Simulation summary

## Au₅Cu₃ (space group P4/mmm)
GAM results
remark: doubtful: it relaxed to a cell whose proportions differ from the given one's by over 8%
formation energy from the elements: -0.02 eV per atom

## BaAl₂GeO₆ (space group R3̄)
MACE-MPA-0+D3(BJ) (machine-learned potential) results
formation energy from the elements: -2.83 eV per atom

## Hg5Se2Te3 (space group Immm)
PBEsol results
formation energy from the elements: -0.07 eV per atom

## Ba₂GaAgO₄ (space group P4/mmm)
HSE06 results
formation energy from the elements: -2.02 eV per atom